Computed values

PET-OMat-S (machine-learned potential) gives the (110) surface of B2 RuHf (9.1 Å thin film) a surface energy per unit area of 2.2 J/m^2. vdW-DF-cx gives Zr substituting for Hf in C14 Al2Hf (space group #194) (1 out of 12) a near-Fermi-level density of states (DOS, window half-width ≈ 0.4 eV) of 0.356 states/eV per atom. PBEsol predicts that the (001) surface of rock-salt PbTe (space group Fm-3m) (16.1 Å film) has an electron affinity (EA) of 3.8 eV. As measured, PbTe (Fm-3m) has an electron affinity of 4.6 eV. revPBE predicts that S substituting for C (next to 3 Ti and 3 V) in VTi3C2N2 (space group #160) (25% S doping) has a near-Fermi-level density of states (DOS, window half-width ≈ 0.4 eV) of 0.461 states/eV per atom. PBE gives the (0001) surface of GaInO3 (space group #148) (4.8 Å thin film) a calculated VBM–CBM gap of 1.2 eV. In the lab, bulk GaInO3 (β-Ga2O3 type, C2/m) shows a band gap of 3.3 eV (approximate). MACE-MPA-0 (machine-learned potential) predicts that the (100) surface of Cu3SbSe4 (space group #121) (8.6 Å thin film) has a surface energy per unit area of 0.5 J/m^2. PBEsol+D3 predicts that Rb12IClBr10 (space group C2/m) (remark: doubtful: it includes the strain energy of another functional's geometry) has an E_f of -2.0 eV/atom. rev-vdW-DF2 gives the (010) surface of ordered Sn0.5Ge0.5Te (space group #8) (6.5 Å thin film) a calculated VBM–CBM gap of 0.3 eV. PBEsol predicts that a neutral Si vacancy (site 3 of 8) in GeSi4 (space group R3m) (30-atom cell, Ge-rich) (remark: doubtful) has an E_f of 2.7 eV. PBE gives the (11-20) surface of NbTaN (space group #156) (7.7 Å thin film) a near-Fermi-level density of states (DOS, window half-width ≈ 0.2 eV) of 0.622 states/eV per atom. r2SCAN predicts that TaGe2Sb (space group #160) (remark: doubtful: it includes the strain energy of another functional's geometry) has an E_f of 0.3 eV/atom. PBE+D3(BJ) gives a free-standing 2D crystal of ordered MgCl0.5Br1.5 (space group #10) (1 ML) an E_f of -1.7 eV/atom. LDA predicts that P substituting for O (site 4 of 4) in Sn3GeO8 (space group Pmmm) (1 in 16) has a total magnetic moment per cell of 0.910 Bohr magnetons and a maximum local spin moment of 0.242 Bohr magnetons. PET-OMat-S (machine-learned potential) predicts that AlB3N2As2 (space group #44) (remark: doubtful: it relaxed to a cell whose proportions differ from the given one's by over 8%) has an E_f of 0.0 eV/atom. GFN1-xTB (tight binding) predicts that PbHfSi4N8 (space group #1) has a VRH shear modulus G of 49.06 GPa, an aggregate Young's modulus Y (VRH) of 132.8 GPa and an ω_max(Γ) of the simulation cell of 892.9 1/cm. PBE+D4 gives a free-standing 2D crystal of cadmium chloride (CdCl2) (+0.8% in-plane biaxial strain) an ionization potential (IP) of 8.1 eV.